Relaxed structures from a DFT study of these cases:
- bulk tetragonal (P4mm) KNbO3; stress-free
- bulk CsCl-type NiAl; stress-free
- a shorted capacitor of tetragonal (P4mm) KNbO3 (001) between Ni-ended NiAl(001) electrodes; 16 cation planes thick, ending in NbO2 below and KO above, CsCl-type NiAl strained to fit the film, abrupt single-domain model

They can include metastable forms, forms that only their symmetry keeps from distorting, and reference structures, such as a clean host or a free molecule. Many lattices were held, and may come from another functional. Learned potentials proposed many of the starting structures, and made any amorphous part.

A periodic stack of film and electrode (6 Al, 8 K, 8 Nb, 8 Ni and 24 O atoms), relaxed in r2SCAN+rVV10 with its third lattice vector free:
54
Lattice="3.9696 0 0 0 3.9696 0 0 1.9848 43.0772" pbc="T T T"
K 0 3.97 0.012
O 0 1.985 1.93
O 1.985 3.97 1.931
Nb 1.985 1.985 2.084
O 1.985 1.985 3.949
K 0 3.97 4.054
O 0 1.985 5.991
O 1.985 3.97 5.992
Nb 1.985 1.985 6.144
O 1.985 1.985 8.008
K 0 3.97 8.11
O 0 1.985 10.051
O 1.985 3.97 10.052
Nb 1.985 1.985 10.203
O 1.985 1.985 12.068
K 0 3.97 12.166
O 0 1.985 14.109
O 1.985 3.97 14.11
Nb 1.985 1.985 14.261
O 1.985 1.985 16.126
K 0 3.97 16.224
O 0 1.985 18.165
O 1.985 3.97 18.164
Nb 1.985 1.985 18.315
O 1.985 1.985 20.18
K 0 3.97 20.276
O 0 1.985 22.215
O 1.985 3.97 22.216
Nb 1.985 1.985 22.365
O 1.985 1.985 24.229
K 0 3.97 24.307
O 0 1.985 26.258
O 1.985 3.97 26.259
Nb 1.985 1.985 26.421
K 0 3.97 28.116
O 1.985 1.985 28.293
Ni 1.985 1.985 30.292
Ni 0 3.97 30.63
Al 0 1.985 31.834
Al 1.985 3.97 31.834
Ni 1.985 1.985 33.317
Ni 0 3.97 33.341
Al 0 1.985 34.788
Al 1.985 3.97 34.791
Ni 1.985 1.985 36.275
Ni 0 3.97 36.27
Al 0 1.985 37.709
Al 1.985 3.97 37.713
Ni 1.985 1.985 39.062
Ni 0 3.97 39.058
O 1.985 1.985 40.981
O 0 3.97 40.976
Nb 1.985 3.97 41.085
O 1.985 3.97 42.967

A periodic stack of film and electrode (6 Al, 8 K, 8 Nb, 8 Ni and 24 O atoms), relaxed in r2SCAN+rVV10 with its third lattice vector free:
54
Lattice="3.9696 0 0 0 3.9696 0 0 1.9848 43.0741" pbc="T T T"
O 1.985 1.985 0.033
K 0 3.97 0.2
Nb 1.985 1.985 1.904
O 0 1.985 2.07
O 1.985 3.97 2.069
K 0 3.97 4.024
O 1.985 1.985 4.106
Nb 1.985 1.985 5.971
O 0 1.985 6.124
O 1.985 3.97 6.123
K 0 3.97 8.07
O 1.985 1.985 8.165
Nb 1.985 1.985 10.031
O 0 1.985 10.183
O 1.985 3.97 10.182
K 0 3.97 12.127
O 1.985 1.985 12.223
Nb 1.985 1.985 14.089
O 0 1.985 14.241
O 1.985 3.97 14.24
K 0 3.97 16.182
O 1.985 1.985 16.279
Nb 1.985 1.985 18.144
O 0 1.985 18.295
O 1.985 3.97 18.295
K 0 3.97 20.233
O 1.985 1.985 20.33
Nb 1.985 1.985 22.194
O 0 1.985 22.346
O 1.985 3.97 22.345
K 0 3.97 24.28
O 1.985 1.985 24.38
Nb 1.985 1.985 26.244
O 0 1.985 26.396
O 1.985 3.97 26.395
K 0 3.97 28.306
O 1.985 1.985 28.424
Nb 1.985 1.985 30.304
O 0 1.985 30.402
O 1.985 3.97 30.397
Ni 0 1.985 32.315
Ni 1.985 3.97 32.311
Al 1.985 1.985 33.659
Al 0 3.97 33.662
Ni 0 1.985 35.1
Ni 1.985 3.97 35.093
Al 1.985 1.985 36.58
Al 0 3.97 36.582
Ni 0 1.985 38.029
Ni 1.985 3.97 38.053
Al 1.985 1.985 39.543
Al 0 3.97 39.544
Ni 0 1.985 40.75
Ni 1.985 3.97 41.086
